{"formula": "NaInSn₃", "sg": "P2/m", "xc": "r²SCAN", "calculated band gap [eV]": 0.0}